First-principles data

Compound  Symmetry  Case  Method  Electronic DOS in a window of about ±0.2 eV centered on the Fermi energy [states/eV per atom]
tetragonal NbTiN2(001) slab  I41/amd  10.7 Å thick film  DFT-r2SCAN  0.434